DFT results

crystal; space group; system; method; remark; result
Ti₃Ir₂NiAl₃; P6̄2m, hexagonal; neutral antisite aluminum on the titanium sublattice, 27-site supercell; r2SCAN; doubtful: the average over energy may be far from the value at the Fermi level itself, and can even change the other way; density of states within about 0.4 eV of the Fermi energy 0.412 states/eV per atom
RuNi₅; Pmmn, orthorhombic; -; r2SCAN+rVV10; doubtful: it includes the strain energy of another functional's geometry; formation energy 0.07 eV/atom
GaAl₂C; P6₃/mmc, hexagonal; cadmium-for-aluminum substitution, substitution level 1/36; MACE-MPA-0 (machine-learned potential); -; ΔE_sub 1.51 eV
Ag₂CdSiSeTe₃(010) slab; Cm, monoclinic; thickness t = 17.5 Å; TASK; -; conduction band minimum below the vacuum level 3.81 eV
V₄CuAgGa₂; Pm, monoclinic; -; PBEsol; -; "longitudinal wave speed cL in a polycrystal 5.494 km/s; vt (polycrystal) 2.759 km/s; θD^el 385.0 K"
La₂Ni₃AlGe₄; P4̄m2, tetragonal; -; HISS; -; density of states within about 0.4 eV of the Fermi energy 0.280 states/eV per atom
In₂GaAl₄P₇; Imm2, orthorhombic; -; LDA; -; "calculated max. energy gap near EF 1.236 eV; calculated highest occupied to lowest unoccupied eigenvalue gap 1.236 eV"
Zr₄InSiC₂; P6̄m2, hexagonal; neutral antisite silicon on the indium sublattice, 32-site supercell; PBEsol; -; density of states within about 0.4 eV of the Fermi energy 0.349 states/eV per atom
BaRhBiO₆; P312, trigonal; neutral barium interstitial, 27-site supercell; AM05; -; "total spin moment per cell 4 Bohr magnetons; highest spin moment of any atom 0.725 Bohr magnetons"
PtCu₃Zn₄; Pmma, orthorhombic; gallium-for-zinc substitution (site 2 of 2), substitution level 1/16; MS-PBEl; -; density of states within about 0.4 eV of the Fermi energy 0.291 states/eV per atom
In₃Al₂AsSb₄(100) slab; C2, monoclinic; thickness t = 14.9 Å; r2SCAN; -; surface formation energy 0.74 J/m^2
Zr₂Al₂Si₂C₅; R3̄m, rhombohedral; neutral aluminum vacancy defect, 33-site supercell; PBEsol; -; density of states within about 0.4 eV of the Fermi energy 0.237 states/eV per atom
RhCo₃; P6₃/mmc, hexagonal; -; PBEsol; -; "vt (polycrystal) 3.209 km/s; θD^el 474.9 K"
VWAsP; Pmn21; -; SevenNet-0 (machine-learned potential); -; compression modulus 151 GPa
perovskite ScVO₃(001) slab; -; thickness t = 7.5 Å; r2SCAN; -; conduction band minimum below the vacuum level 3.76 eV
Pt₃B₂(101̄0) slab; R3̄c, rhombohedral; thickness t = 5.1 Å; r2SCAN; -; surface formation energy 1.33 J/m^2
FeCl₄; Cmmm, orthorhombic; neutral iron vacancy defect, supercell of 40 atoms, under iron-rich conditions; r2SCAN+rVV10; doubtful: it includes the strain energy of another functional's geometry; energy of formation 4.01 eV
GdAuCu₄; F4̄3m, cubic; neutral carbon interstitial, 24-site supercell; r2SCAN; -; "density of states within about 0.4 eV of the Fermi energy 0.380 states/eV per atom; spin polarization P close to the Fermi level -5.17 %; total spin moment per cell 29 Bohr magnetons; highest spin moment of any atom 6.828 Bohr magnetons"
MnNiSn; P63/mmc; (11-20) surface, 8.6 Å film; TM; doubtful: it includes the strain energy of another functional's geometry; surface formation energy 1.61 J/m^2
CaPtAl4; P21/m; -; r2SCAN; -; density of states within about 0.4 eV of the Fermi energy 0.295 states/eV per atom
orthorhombic LaTaO₄; -; antimony-for-tantalum substitution, substitution level 1/4; r2SCAN; -; ΔE_sub 5.60 eV
YTi₆Sn₄(101̄1) slab; R3̄m, rhombohedral; thickness t = 14.5 Å; HSE06; -; calculated band gap 0.00 eV
TaAs; P6₃/mmc, hexagonal; -; SOGGA; -; "density of states within about 0.2 eV of the Fermi energy 0.324 states/eV per atom; average vF 3.798 10⁵ m/s"
Pb₅SSe₄; I4/m, tetragonal; -; PBEsol; -; compression modulus 55 GPa